Calculated properties

compound  symmetry  theory  result  measured
Y$_3$Ni$_2$In$_4$  P-6, no. 174  DFT-r2SCAN  minimum Ni–In interatomic distance 2.68 angstrom; minimum Y–Ni interatomic distance 2.86 angstrom; shortest In–In distance 2.97 angstrom  -
NaTbSe2  R-3m  r²SCAN+rVV10 shifted to the HSE06 gap  static refractive index n(0) 2.36; high-frequency dielectric constant ε$_∞$ 5.59; 589 nm refractive index 2.52; Δn (long-wavelength limit) 0.131; 589 nm birefringence 0.177; V$_d$ 11  -
BaGeSe$_2$  Pmc2$_1$, no. 26  r²SCAN+rVV10  avg. Bader charge (Ba) 1.41 e; avg. Bader charge (Ge) 0.56 e; avg. Bader charge (Se) -0.99 e  -
AgAu$_2$Bi$_2$  P4/mbm, no. 127  DFT-r2SCAN  resistivity × MFP, worst axis 15.5 ×10⁻¹⁶ Ω m²  -
Ca2Pd2Ga  C2/c  DFT-r2SCAN  C$_{44}$ 26.3 GPa; C$_{55}$ 36.9 GPa; C$_{66}$ 35.9 GPa; C$_{15}$ -12.0 GPa; C$_{25}$ 5.5 GPa; C$_{35}$ -10.9 GPa  -
BTO  C2/c, no. 15  DFT-HSE06  calculated band-gap energy 4.86 eV  BaTiO3 (perovskite, P4mm): band gap = 3.3 eV (approximate)
Sr$_3$Ca$_2$Au  Immm, no. 71  DFT-r2SCAN  avg. Bader charge (Sr) 1.03 e; avg. Bader charge (Ca) -0.48 e; avg. Bader charge (Au) -2.14 e  -
Ba2AgIn  P4/mmm  DFT-r2SCAN  orbital-resolved DOS at E$_F$ for Ba 5d (eV⁻¹ per Ba atom) 0.72; orbital-resolved DOS at E$_F$ for Ag 4d (eV⁻¹ per Ag atom) 0.019; orbital-resolved DOS at E$_F$ for In 5s (eV⁻¹ per In atom) 0.044; orbital-resolved DOS at E$_F$ for In 5p (eV⁻¹ per In atom) 0.90  -
Mn$_5$Co$_6$Ga  Cmmm, no. 65  DFT-r2SCAN  G 121 GPa; E 302 GPa; Poisson's ratio σ 0.25; theoretical density 8.45 g/cm³; modulus of hydrostatic compression 202 GPa; universal elastic anisotropy (A$_U$) 0.61  -
TlBeBr$_3$  C2/m, no. 12  r²SCAN+rVV10 shifted to the HSE06 gap  direct-transition absorption onset at α = 1 × 10⁴ cm⁻¹ 4.83 eV; calculated E$_{onset}$ − E$_g$ 0.41 eV; direct-transition absorption onset at α = 10 × 10⁴ cm⁻¹ 5.17 eV; absorption coefficient at 589 nm from direct transitions 0.00 per μm; ideal solar cell efficiency for a 0.5 μm thick absorber with direct absorption only 0.0 %  -
Sr$_3$Mg$_2$Ga$_9$  Immm, no. 71  DFT-r2SCAN  interband ε$_2$ at 3 eV 18; interband ε$_2$ at 5 eV 4.3  -
RbSrVCl$_6$  P312, no. 149  r²SCAN+U+rVV10 shifted to the HSE06 gap  direct-transition absorption onset at α = 1 × 10⁴ cm⁻¹ 4.11 eV; calculated E$_{onset}$ − E$_g$ 1.06 eV; direct-transition absorption onset at α = 10 × 10⁴ cm⁻¹ 4.79 eV; absorption coefficient at 589 nm from direct transitions 0.00 per μm; ideal solar cell efficiency for a 0.5 μm thick absorber with direct absorption only 0.5 %  -
BaSm$_2$Sc$_2$O$_7$  P4$_2$/mnm, no. 136  DFT-r2SCAN  per-atom electron population of the occupied Ba(5p) states 5.9; band center ε_5p − E$_{VBM}$ of occupied Ba states -10.65 eV; per-atom electron population of the occupied Sm(5d) states 1.2; band center ε_5d − E$_{VBM}$ of occupied Sm states -2.10 eV; per-atom electron population of the occupied Sc(3d) states 1.2; band center ε_3d − E$_{VBM}$ of occupied Sc states -2.18 eV  -
La$_2$Ga$_3$  Cmce, no. 64  DFT-r2SCAN  real part of the dielectric constant at a wavelength of 633 nm 2.8; imaginary permittivity ε″ at 633 nm 28  -
Fe6Ge2P  P-62m  DFT-r2SCAN  real part of the dielectric constant at a wavelength of 633 nm -2.7; imaginary permittivity ε″ at 633 nm 26  -
Eu$_{11}$Zn$_6$Sb$_{12}$  C2/m, no. 12  r²SCAN+rVV10  μ_0M_s 1.09 T; spin polarization at the Fermi level 78 %  -